First-principles data

1. ordered Mg0.4Zn0.6S (R3m, no. 160): HSE06+D3(BJ)-ATM calculated E_gap 3.6 eV
2. Ca4Se3Te (Cm): PBEsol average nearest-neighbor distance at the 4-coordinate Ca site 2.870 angstrom
3. ScAl3O6 (Cm, no. 8): PBE (remark: doubtful) conduction-band effective mass 1.26 m_0
4. MoVS4 (P-6m2, no. 187): PBE electronic density of states near the Fermi level (within about 0.2 eV) 0.316 states/eV per atom, spin polarization near the Fermi level -36.53 %, largest on-site spin moment 0.648 μB
5. TaWSe4 (P-6m2, no. 187): rev-vdW-DF2 atomic volume 21 Å³ per atom
6. Fe5Co4Ni (P4/mmm, no. 123), keeping the Fe5Co4Pt lattice: LDA electronic density of states near the Fermi level (within about 0.2 eV) 1.008 states/eV per atom, spin polarization near the Fermi level -65.37 %, largest on-site spin moment 2.656 μB
7. RbAuSe (Cmcm, no. 63), ε_biax = +3% in the (001) plane: PBEsol maximum first-shell Rb–neighbour separation r_max 4.110 angstrom, out-of-plane strain normal to (001) -2.285 %
8. TiFeP (Pnma): PBE a-axis length 5.996 angstrom, unit-cell edge length b 3.615 angstrom, unit-cell edge length c 6.792 angstrom